RPBE-D3//r2SCAN+rVV10 gives SnCl₄/a-SiO₂ with 4.1 surface OH groups per nm² (molecularly adsorbed at 0.69 per nm²) (remark: the same calculation in r2SCAN+rVV10 missed its lab check; one small patch, and a learned potential made the glass; the surface is metastable, as it has a lower form) an adsorption energy (negative if bound) of -0.62 eV.
ωB97M-V without VV10//ωB97X-D3(BJ) gives gaseous Te(CF3)Cl (name: chloro(trifluoromethyl)tellurium) (remark: not checked against measurements) a mean static electronic polarisability of 10.3 Å3.
r²SCAN predicts that an O atom (bonded to 2 In and 1 Ga; 2.53 Å from the defect) at interstitial H (charge -1; as a hydroxyl; nearest metals In at 2.6 Å, Zn at 2.6 Å, Ga at 2.7 Å, Ga at 2.8 Å and In at 3.0 Å) in a-InGaZnO₄ (remark: not checked against measurements; a learned potential made the glass; metals trap two of the electrons, and in HSE06 such forms are almost never as stable as charge +1; includes a lasting rearrangement of the glass; without the cell's charged background, about 0.2 eV higher per unit of positive charge; with the core hole its sign may differ) has an initial-state O 1s binding energy relative to the average for oxygen in the defect-free film of -0.55 eV and an O 1s binding energy shift without final-state effects, relative to the same atom in the absence of the defect of -0.06 eV.
r2SCAN+rVV10 gives one layer of pseudomorphic Al on Ru(0001) (remark: the added element's arrangement is assumed) an ε_d − E_F of surface-layer Ru of -1.91 eV.
ωB97M-V//r2SCAN+rVV10 gives PH3 adsorbed on Si(111), with one CH3 on each top Si atom (coverage 0.87 per nm², intact) (remark: not checked against measurements) an adsorption energy (negative if bound) of -0.16 eV.
RPBE//r2SCAN+rVV10 gives the reaction O-H* + (O)2Hf(NEtMe)2* → (O)3Hf(NEtMe)* + HNEtMe (later ligand exchange; following O-H* + Hf(NEtMe)4 → O-Hf(NEtMe)3* + HNEtMe and then O-H* + O-Hf(NEtMe)3* → (O)2Hf(NEtMe)2* + HNEtMe; the grafted Hf is bonded to three O of the surface) on hydroxylated m-HfO₂(-111), OH_t = 2.3 nm⁻² and OH_br = 2.3 nm⁻² (t = terminal, br = bridging) (A = 1.31 nm² per surface cell) (remark: not checked against measurements) a reaction energy with products at infinite separation of 1.28 eV, a reaction energy to separated products at the most favorable site found of -0.06 eV, a reaction energy, final state = products on the surface before desorption of 0.33 eV and a desorption energy of the gas-phase product of 0.95 eV.